Calculated properties

| Formula | Space group | System | Theory | Bader charge on H for defect charge state q = +1 [e] |
|---|---|---|---|---|
| MgZnO2 | Pmc21 | H on O's site, an ordered alloy, on the 2a site with 2 Mg + 2 Zn neighbours at a mean 1.98 Å | r²SCAN | -0.65 |